Computed values

Task: estimate the HSE06 result for CsBeAs (P-6m2, hexagonal).
Answer: theoretical bandgap energy 1.38 eV

Q: What does TM give for Cd2HgBeS4 (R3m, rhombohedral)?
A: The theoretical bandgap energy is 1.06 eV.